GFN1-xTB (tight binding) gives tetragonal CuRh8 (space group I4/mmm) a volume per atom of 14.3 Å3/atom.